Formula & Space group & lab value & Method & Result \\
\hline
MoNbW4C6 & Cm & - & SevenNet-l3i5 (machine-learned potential) & GH 170.2 GPa; Young's modulus (Voigt–Reuss–Hill average) 437.9 GPa; max. Γ phonon freq. (computed cell) 712.4 cm⁻¹; energy of mixing ΔE_mix (reference states: W2MoC3 and W2NbC3, both in space group Cm) -3.636 meV/atom; Poisson's ratio (Voigt–Reuss–Hill average) 0.287; longitudinal sound speed in the polycrystalline material 6.640 km s⁻¹ \\
cubic WC & - & WC (P-6m2): shear modulus = 262 GPa (298 K), Young's modulus = 696.27 GPa (293 K) & PET-MAD-S 1.6 (machine-learned potential) & GH 125.2 GPa; Young's modulus (Voigt–Reuss–Hill average) 334.1 GPa; elastic stiffness c11 726.1 GPa; elastic stiffness c12 143.2 GPa; elastic stiffness c44 65.21 GPa \\
Ga2TeSe & P6_3mc & - & PET-OMat-S+D3(BJ) (machine-learned potential) & GH 16.45 GPa; Young's modulus (Voigt–Reuss–Hill average) 41.30 GPa; elastic stiffness c11 77.31 GPa; elastic stiffness c12 21.44 GPa; elastic stiffness c13 8.88 GPa; elastic stiffness c33 38.70 GPa \\
AlScYN3 & P3m1 & - & DFT-PBEsol & GH 122.9 GPa; Young's modulus (Voigt–Reuss–Hill average) 306.7 GPa; elastic stiffness c11 371.9 GPa; elastic stiffness c12 131.2 GPa; elastic stiffness c13 98.00 GPa \\
B6AsP2Sb3 & P31m & - & DFT-PBE & GH 105.2 GPa; Young's modulus (Voigt–Reuss–Hill average) 243.5 GPa; max. Γ phonon freq. (computed cell) 720.7 cm⁻¹; energy of mixing ΔE_mix (reference states: B2PSb and B2AsSb, both in space group P3m1) -5.399 meV/atom; Poisson's ratio (Voigt–Reuss–Hill average) 0.157; theoretical Vickers hardness (Hv, empirical model) 15.89 GPa \\
Nb4As3P & C2 & - & PET-MAD-S 1.6 (machine-learned potential) & GH 90.31 GPa; Young's modulus (Voigt–Reuss–Hill average) 227.9 GPa; Poisson's ratio (Voigt–Reuss–Hill average) 0.262; longitudinal sound speed in the polycrystalline material 6.071 km s⁻¹; transverse wave speed cT in a polycrystalline solid 3.449 km s⁻¹; Debye temperature from elastic constants 442.7 K \\
In3P2As & Cm & - & PET-MAD-S 1.6+D3(BJ) (machine-learned potential) & GH 28.65 GPa; Young's modulus (Voigt–Reuss–Hill average) 74.76 GPa; Poisson's ratio (Voigt–Reuss–Hill average) 0.305; theoretical Vickers hardness (Hv, empirical model) 4.326 GPa; longitudinal sound speed in the polycrystalline material 4.482 km s⁻¹; transverse wave speed cT in a polycrystalline solid 2.375 km s⁻¹ \\
YGa3O6 & R3 & - & SevenNet-0 (machine-learned potential) & GH 60.31 GPa; Young's modulus (Voigt–Reuss–Hill average) 160.9 GPa; energy of mixing ΔE_mix (reference states: Y2O3 and Ga2O3, both in space group R-3c) 34.70 meV/atom; Poisson's ratio (Voigt–Reuss–Hill average) 0.334; longitudinal sound speed in the polycrystalline material 6.408 km s⁻¹; transverse wave speed cT in a polycrystalline solid 3.200 km s⁻¹ \\